Simulation summary

| formula | space group | case | theory | remark | IP [eV] |
|---|---|---|---|---|---|
| ScOBr | Pmmn | sheet, 1 layer | HSEsol | - | 8.09 |
| CuYSrS$_{3}$(010) surface | No. 11 | 7.7 Å film | HISS | - | 5.78 |
| CsRb4F5 | C2/m | (010) surface, 4.0 Å film | r²SCAN | - | 5.81 |
| Ca$_{2}$SrTe$_{3}$(001) surface | No. 71 | 20.4 Å film | r²SCAN | - | 4.59 |
| ScNa3Br6 | P-31c, no. 163 | (0001) face, film 12.9 angstroms in thickness | HSE06 | - | 8.42 |
| LiO$_{2}$Cl | - | substitutional bromine impurity at the chlorine site in a sheet, 1 in 8 | HSE06 | doubtful | 6.21 |
| HfFe$_{2}$F$_{8}$(110) surface | No. 121 | 3.5 Å film | HSE06 | doubtful: the run may have ended in a false, metastable or unconverged electronic or spin state | 7.57 |
| Zn$_{3}$Mg$_{2}$S$_{3}$Te$_{2}$(11$\bar{2}$0) surface | No. 160 | 4.1 Å film | PBEsol | - | 5.97 |
| W3MoS7Se | Pm | sheet, 1 layer | rev-vdW-DF2 | doubtful | 5.77 |
| Zr$_{3}$S$_{2}$Se$_{4}$ | - | neutral vacant zirconium site (next to 4 S and 2 Se) in a sheet, 27-atom cell | mBEEF | doubtful | 6.68 |
| ReTl$_{2}$Cl$_{2}$Br$_{4}$(110) surface | No. 12 | 23.0 Å film | PBEsol | not the ground state | 5.44 |
| Ga$_{2}$AsSb(100) surface | No. 4 | 3.8 Å film | HSE06 | doubtful: this k-mesh is coarse for a metal | 4.72 |
| YWN3 | Ama2 | (010) surface, 21.7 Å film | HSE06 | - | 5.44 |
| LaBrI$_{2}$ | No. 63 | isolated sheet, 2 layers | rVV10 | - | 6.32 |
| ZnAg$_{2}$SiO$_{4}$(100) surface | No. 82 | 4.9 Å film | HSE06 | - | 6.31 |
| In$_{3}$Se$_{2}$S$_{2}$(110) surface | No. 12 | 14.8 Å film | PBEsol+D3(BJ) | - | 5.41 |
| ZnSrSi(11$\bar{2}$0) surface | No. 194 | 8.5 Å film | PBEsol | - | 3.58 |
| AlGaSe$_{3}$ | No. 36 | isolated sheet, 2 layers | HSE06+D3 | - | 6.67 |
| RhMgSr$_{2}$O$_{6}$(100) surface | No. 87 | 5.5 Å film | r²SCAN | not the ground state | 5.60 |
| YCrO3 | Pnma | (001) surface, 10.4 Å film | r²SCAN | not the ground state | 4.60 |
| In$_{2}$Se$_{5}$(100) surface | No. 87 | 7.3 Å film | HSE06 | - | 6.55 |
| SrIn2I4 | C2/m | (110) surface, 13.3 Å film | r2SCAN-L | - | 5.42 |
| HgSbAs(11$\bar{2}$0) surface | No. 160 | 9.7 Å film | HSE06 | - | 4.42 |
| AuSrSbSe$_{3}$(010) surface | No. 11 | 6.0 Å film | HSE06 | - | 5.13 |
| ZnMg$_{3}$O$_{4}$(100) surface | No. 129 | 7.5 Å film | vdW-DF3-opt2 | - | 4.62 |
| Sn$_{4}$PbSe$_{5}$(100) surface | No. 12 | 18.3 Å film | r²SCAN | doubtful: the cells may differ in a second way, such as a distortion that only some of them made, so their differences needn't come from the stated change | 4.63 |
| NbBa$_{2}$Li$_{3}$N$_{4}$(001) surface | No. 15 | 4.8 Å film | optB88-vdW | - | 2.71 |
| RaAs2O6 | P-31m | (11-20) surface, 9.9 Å film | PBEsol | doubtful: the cell isn't fully relaxed | 6.85 |
| potassium permanganate(001) surface | No. 62 | 7.4 Å film | LDA+U | - | 7.78 |
| AuPb$_{2}$I$_{7}$(100) surface | No. 2 | 17.3 Å film | PBEsol+D3(BJ) | - | 5.62 |
| YSc2InN4 | Imma | (110) surface, 4.6 Å film | PBEsol | - | 3.66 |
| Li2TaO3 | C2/m | (010) surface, 8.8 Å film | HSE06 | - | 4.46 |